First-principles data

We ran r2SCAN on an O vacancy holding two H (charge +2) in amorphous In2O3 (remark: not checked against measurements; a learned potential made the glass; with the core hole its sign may differ) and found that its scatter (1σ) of the initial-state O 1s binding-energy shift among 7 sites, each averaged over the non-hydroxyl O within 4 Å of the defect, relative to the same atoms without it is 0.05 eV.